Computed values

tetragonal Ni₃P(130) surface (I4̄, #82), no spin | r2SCAN | WF: 4.8 eV
monoclinic Tc₄N(112̄) surface (C2/m, #12) | r2SCAN | WF: 4.6 eV
tetragonal MnB(001) surface (I4₁/amd, #141) | r2SCAN | WF: 3.7 eV
hexagonal Hf₂BSb(101̄2) surface (P6₃/mmc, #194) | r2SCAN | WF: 3.5 eV